Compound	Symmetry	Case	Theory	Remark	Result
YAg5	C2/m	-	PBEsol	doubtful: it relaxed to a cell whose proportions differ from the given one's by over 8%	lowest optical phonon frequency at Γ (imaginary shown as negative) 70.98 cm-1
Pb2Tl2KCs	P4mm, tetragonal	-	PET-MAD-S 1.6 (machine-learned potential)	-	lowest optical phonon frequency at Γ (imaginary shown as negative) 35.16 cm-1
C18H10Br2N2O4	P21/c, monoclinic	2 GPa	PET-MAD-S 1.6+D3(BJ) (machine-learned potential)	doubtful: the cell's symmetry or starting geometry may have kept it from a lower structure	lowest optical phonon frequency at Γ (imaginary shown as negative) 38.26 cm-1
LuScGe2O7	C2	-	PBEsol	-	lowest optical phonon frequency at Γ (imaginary shown as negative) 70.94 cm-1
Au2Cd2AsSb	P3m1, trigonal	-	MACE-MPA-0 (machine-learned potential)	-	lowest optical phonon frequency at Γ (imaginary shown as negative) 39.08 cm-1
Ru4W	I4/m, tetragonal	-	HSE06	-	lowest optical phonon frequency at Γ (imaginary shown as negative) 118.0 cm-1
C8H5ClN4	P-1	at 1.5 GPa	r2SCAN+D3(BJ)	-	lowest optical phonon frequency at Γ (imaginary shown as negative) 37.14 cm-1
InCuPdHf	F-43m, cubic	-	PET-OMat-S (machine-learned potential)	-	lowest optical phonon frequency at Γ (imaginary shown as negative) 105.9 cm-1
Ni9Co2As	P4/mmm, tetragonal	-	PET-OMat-S (machine-learned potential)	-	lowest optical phonon frequency at Γ (imaginary shown as negative) 96.03 cm-1
NiPdCo6	Pmm2, orthorhombic	-	MACE-MPA-0 (machine-learned potential)	-	lowest optical phonon frequency at Γ (imaginary shown as negative) 95.45 cm-1
CdCu2Sr2O2Se2	I4/mmm, tetragonal	-	MACE-MPA-0 (machine-learned potential)	-	lowest optical phonon frequency at Γ (imaginary shown as negative) -36.16 cm-1
AgCu5	P-62m	-	HISS	-	lowest optical phonon frequency at Γ (imaginary shown as negative) 87.74 cm-1
GaHf4Se8	F-43m, cubic	-	SevenNet-0 (machine-learned potential)	-	lowest optical phonon frequency at Γ (imaginary shown as negative) 34.57 cm-1
MoZrSe2Te2	P2/m, monoclinic	-	rVV10	-	lowest optical phonon frequency at Γ (imaginary shown as negative) 68.30 cm-1
Pb2ZnTi	P4/mmm, tetragonal	-	WC	-	lowest optical phonon frequency at Γ (imaginary shown as negative) -36.72 cm-1
PtWTiSi3	Amm2, orthorhombic	-	PET-OMat-S (machine-learned potential)	-	lowest optical phonon frequency at Γ (imaginary shown as negative) 89.21 cm-1
MgAlInGeO6	R3	-	MACE-MPA-0 (machine-learned potential)	-	lowest optical phonon frequency at Γ (imaginary shown as negative) 176.6 cm-1
Cr4Zn2CAs	P-3m1	-	PET-OMat-S (machine-learned potential)	-	lowest optical phonon frequency at Γ (imaginary shown as negative) 67.65 cm-1
VZnO3	R-3, rhombohedral	-	PET-OMat-S (machine-learned potential)	-	lowest optical phonon frequency at Γ (imaginary shown as negative) 97.17 cm-1
Ru2VO6	P-421m	-	PBEsol	-	lowest optical phonon frequency at Γ (imaginary shown as negative) 124.2 cm-1
AgPt6Zr	P4/mmm, tetragonal	-	PET-OMat-S (machine-learned potential)	-	lowest optical phonon frequency at Γ (imaginary shown as negative) 77.91 cm-1
BiSrPO6	P312, trigonal	-	PBEsol	-	lowest optical phonon frequency at Γ (imaginary shown as negative) 109.9 cm-1; average high-frequency dielectric constant 4.429; direction-averaged n(0) 2.104
Tl3PoF	Pm-3m, cubic	-	PET-MAD-S 1.6 (machine-learned potential)	-	lowest optical phonon frequency at Γ (imaginary shown as negative) -34.32 cm-1
PbCo5Ge	P4/mmm, tetragonal	-	HSE06	doubtful: the cell isn't fully relaxed	lowest optical phonon frequency at Γ (imaginary shown as negative) -288.1 cm-1
K2PbBr4	C2/m	-	PET-MAD-S 1.6 (machine-learned potential)	-	lowest optical phonon frequency at Γ (imaginary shown as negative) 43.04 cm-1
BiMgCsBr6	P-31c, trigonal	-	PET-MAD-S 1.6 (machine-learned potential)	-	lowest optical phonon frequency at Γ (imaginary shown as negative) 17.68 cm-1
AgSc2CSn	P4/mmm, tetragonal	-	PBEsol	-	lowest optical phonon frequency at Γ (imaginary shown as negative) 53.42 cm-1
Zn4Hg3Te7	Cm, monoclinic	-	Stillinger-Weber (force field)	-	lowest optical phonon frequency at Γ (imaginary shown as negative) 34.26 cm-1
In2Au3Pd2	C2/m, monoclinic	-	MACE-MPA-0 (machine-learned potential)	-	lowest optical phonon frequency at Γ (imaginary shown as negative) 47.33 cm-1
SrBa2As2	P-3m1	-	PBEsol	-	lowest optical phonon frequency at Γ (imaginary shown as negative) 69.97 cm-1
GaTi7N2	Fm-3m, cubic	-	PBEsol	-	lowest optical phonon frequency at Γ (imaginary shown as negative) 76.67 cm-1
Cu3Te6BrCl2	P1, triclinic	-	PET-OMat-S (machine-learned potential)	-	lowest optical phonon frequency at Γ (imaginary shown as negative) 39.86 cm-1